Calculated properties

With rev-vdW-DF2, we obtain for the fragmentation of adsorbed CHCHCHCC into C2H2 and CHCC adspecies on Si-terminated NbSi2(10-12) (remark: this method missed its lab check; the barrier may be far too high, as the path may not begin at the reactant's lowest pose) an activation energy (E_a) relative to the adsorbed reactant state of 1.68 eV.
Calculations on gaseous CF2ICF2I (name: tetrafluoro-1,2-diiodoethane) with ωB97M-V without VV10//ωB97X-D3(BJ) yield a μ_tot of 0.00 D.
With HSE06, we obtain for interstitial H near SiO2-covered polar faces of GaN (2.4 Å into the amorphous SiO2 from interface 2, the N face, (000-1), of GaN against SiO2, bonded to 1 O at charge +1, bonded to 1 Ga at charge -1, Fermi level at the VBM of GaN, against H2 molecules) (remark: one site in one model; its depth differs with its charge; not checked against measurements) a defect formation energy in charge state -1 of 3.63 eV.
With CCSD(T)//ωB97X-D3(BJ), we obtain for the gas-phase ion-pair formation e⁻ + BHBr → BBr⁺ + H⁻ + e⁻ (remark: not checked against measurements) a 0 K thermochemical threshold energy of 11.66 eV.
With r2SCAN, we obtain for an O atom (bonded to 1 In, 1 Ga and 2 Zn at 1.86 to 2.51 Å) in amorphous InGaZnO4 (cooled at 3 K/ps) (defect-free, quenched sample 2) (remark: such values missed their lab check; a learned potential made the glass) a ¹⁷O quadrupole coupling constant (C_Q) of -1.98 MHz and an EFG asymmetry parameter η of 0.83.
Calculations on a surface Ru atom (bonded to 9 Ru, and to 2 Si of the adsorbate; 0.1 Å above the adsorbate-free surface's top heavy atom) beside reacted Si2Cl6 (split into ClSi (on Ru), 3 × Cl (on Ru) and Cl2Si (on Ru)) on bare (0001)-oriented ruthenium surface (coverage 0.99 per nm²) with r2SCAN ΔSCF on r2SCAN+rVV10 geometries (remark: its lab check passed, but had no case like this; other products may be lower) yield a Ru 3d5/2 binding energy (referenced to the Fermi level, calibrated to one measured line) of 279.70 eV, a Ru 3d5/2 chemical shift referenced to the substrate's own Ru 3d5/2 line of -0.30 eV, a Ru 3d5/2 initial-state shift vs. the substrate line of -0.41 eV and a ΔBE_final(Ru 3d5/2) vs. substrate peak of 0.11 eV.
With HSE06 (relaxed in HSE06), we obtain for nitrogen incorporated in place of oxygen in an amorphous Ga-Zn-O network (Ga-to-Zn ratio of 2 to 1) (at an O site originally bonded to Ga at 1.86 Å, Ga at 1.92 Å, Ga at 2.02 Å) (remark: a learned potential made the glass; not checked against measurements, and a related check on crystals missed; the RPA puts such levels lower in energy; one site in one model; includes a lasting rearrangement of the glass) a trap depth E_c − E_t (+/-) of 1.53 eV.
Calculations on a polycrystalline CsCl-type NiAl interconnect line with no liner (trench twice as deep as wide, 295 K, diffuse walls, grains as long as the conductor is wide) with r2SCAN + a Boltzmann-Landauer line model (remark: not checked against measurements; some of the line model's inputs missed their lab checks; the grain boundaries' resistance may not be converged; the grain boundaries' resistance may depend on the cell) yield a resistivity added by grain-boundary scattering (10 nm wide trench) of 7.47 μΩ cm and a resistivity added by grain-boundary scattering (20 nm wide trench) of 3.73 μΩ cm.
Calculations on the gas-phase reaction SnI3 → SnI2 + I with a collision-limit estimate on CCSD(T)//PBE0-D3(BJ) (remark: not checked against measurements) yield a log10 of the upper limit to the high-pressure-limit rate constant (s⁻¹) at 200 °C of 6.2, a log10 of the upper limit to the high-pressure-limit rate constant (s⁻¹) at 300 °C of 8.0 and a log10 of the upper limit to the high-pressure-limit rate constant (s⁻¹) at 400 °C of 9.3.
Calculations on the reaction Rh(EtCp)(cod)(g) + 67/2 N2O(g) → Rh(s) + 15 CO2(g) + 7 H2(g) + 67/2 N2(g) + 7/2 H2O(g) (cod: 1,5-cyclooctadiene) with RPBE//rev-vdW-DF2 (remark: this method missed its lab check, putting depositions too far uphill) yield an electronic energy change of the reaction, ΔE of -79.38 eV, a free energy change of the reaction at 200 °C, 1 bar of each gas of -99.11 eV, a free energy change of the reaction at 300 °C, 1 bar of each gas of -102.65 eV and a free energy change of the reaction at 400 °C, 1 bar of each gas of -106.26 eV.
Calculations on a C atom (in CH3; bonded to 3 H, and to 3 Mo of the surface) of reacted InMe3 (split into CH3In (on Mo) and 2 × CH3 (on Mo)) on Mo(110) with half a monolayer of O adsorbed at three-fold hollows in a (2×1) pattern (coverage 0.89 per nm²) with r2SCAN on r2SCAN+rVV10 geometries (remark: other products may be lower) yield a Bader effective charge of carbon in the ground state of -0.50 e, a C Bader charge (core-hole state, incl. hole charge) of -1.25 e and an adsorbate's uptake of Bader electrons in response to core ionisation (overstates the charge transfer) of 0.66.
With HISS + transition-state theory with r2SCAN prefactors, we obtain for an O vacancy in amorphous Ga-Zn oxide (Ga:Zn = 1:1) (162-atom sample no. 3) (remark: a learned potential made the glass; not checked against measurements) a base-10 logarithm of the defect diffusivity in cm²/s at 100 °C, Fermi energy at the conduction band edge, with trapping at charge 0 of -37.3, a base-10 logarithm of the defect diffusivity in cm²/s at 200 °C, Fermi energy at the conduction band edge, with trapping at charge 0 of -29.2, a base-10 logarithm of the defect diffusivity in cm²/s at 300 °C, Fermi energy at the conduction band edge, with trapping at charge 0 of -24.0 and a base-10 logarithm of the defect diffusivity in cm²/s at 400 °C, Fermi energy at the conduction band edge, with trapping at charge 0 of -20.4.